Calculated properties

Task: estimate the r2SCAN meta-GGA result for Cu6BiSbSe8 (space group No. 38) (ε_biax = +3.6% in the (001) plane).
Answer: distance from Sb to its farthest first-shell neighbor 2.715 Å and out-of-plane strain normal to (001) -5.345 %